interstitial H near the interface of SiO2 on Si(111), 2.5 Å into the Si from interface 2, bonded to 2 Si at charge +1, bonded to 1 Si at charge -1
functional: TASK
remark: one site in one model; shallow levels aren't counted
equilibrium charge state at EF = E_VBM of Si: 1 e
equilibrium charge state at EF = EC in Si: -1 e

silicon [Fd-3m], ordered alloy formed by replacing 1 out of every 8 Si atoms with Ge, electrically neutral P-43m cell of Si7Ge, tensile test along [111], fully relaxed apart from the imposed strain
functional: PBEsol
Cauchy stress at 1% tensile strain: 1.71 GPa
Cauchy stress at 2.5% tensile strain: 4.21 GPa
Cauchy stress at 5% tensile strain: 8.14 GPa
Cauchy stress at 7.5% tensile strain: 11.7 GPa
Cauchy stress at 10% tensile strain: 14.7 GPa
Cauchy stress at 12.5% tensile strain: 17.2 GPa

amorphous In-Ga-Zn oxide (In:Ga:Zn = 3:1:1), O atom (neighbours Ga at 1.82 Å (which has 4 O), Zn at 1.94 Å (4 O), In at 2.13 Å (5 O); 2.5 Å from the defect) at interstitial H (charge -1; as H on metal; nearest metals Zn at 1.7 Å, In at 1.9 Å, Zn at 2.5 Å, Ga at 3.0 Å and In at 3.1 Å)
functional: r²SCAN ΔSCF
remark: not checked against measurements; a learned potential made the glass; usually not the lowest form at this charge; without the cell's charged background, about 0.2 eV higher per unit of positive charge
O 1s chemical shift in binding energy, referenced to the average of all O sites in the defect-free film: -0.19 eV

tungsten [Pm-3n], vacancy-trapped fluorine, the lowest of the inequivalent W sites, F next to 3 W, including the vacancy's formation, F taken from HF with release of H2
functional: r²SCAN+rVV10 on rescaled r²SCAN geometries
remark: not checked against measurements
solution energy E_sol excluding zero-point energy: 5.27 eV
solution energy including r2SCAN zero-point energy: 5.21 eV

Cu in place of one Si atom 0.6 Å below the Co/Si-terminated CoSi(100) surface
functional: r²SCAN+rVV10 on rescaled rev-vdW-DF2 geometries
remark: the same calculation in rev-vdW-DF2 missed its lab check on pure metals; the slab may have a lower magnetic state
segregation energy relative to the equivalent site 4.4 Å below the surface (negative if this site is favored): -0.02 eV

gallium(III) arsenide [F-43m], relaxed [100] tensile loading at a fixed hydrostatic pressure of 4 GPa, with the pressurized crystal as the stress and strain reference
functional: r2SCAN
volume change at 15% tensile strain: 6.5 %
volume change at 17.5% tensile strain: 7.9 %
volume change at 20% tensile strain: 9.3 %
volume change at 22.5% tensile strain: 10.6 %
volume change at 25% tensile strain: 11.9 %
volume change at 27.5% tensile strain: 12.7 %

gaseous RhMeF, name: fluoro(methyl)rhodium
functional: binary-encounter-Bethe (BEB) theory on Hartree-Fock orbitals with an ωB97M-V threshold
remark: not checked against measurements; Hartree-Fock's electronic state may differ from DFT's
total cross section for ionization by electron impact at 10 eV: 0.0553 Å²
total cross section for ionization by electron impact at 12 eV: 0.232 Å²
total cross section for ionization by electron impact at 15 eV: 1.00 Å²
total cross section for ionization by electron impact at 20 eV: 2.93 Å²
total cross section for ionization by electron impact at 30 eV: 5.75 Å²
total cross section for ionization by electron impact at 50 eV: 8.27 Å²

second transition state in the aqueous cleavage of the Ga-As bond of Ga(OH)2(H2O)-AsH2 (a cluster model of GaAs) by acid hydrolysis with H3O⁺, 3 further explicit waters, etchant at 1 mol/L, hydrolysis; at this point: Ga-As breaks
functional: B3LYP-D4/C-PCM
Ga-As bond distance (bond to the leaving group): 3.337 Å
imaginary frequency magnitude: 32 1/cm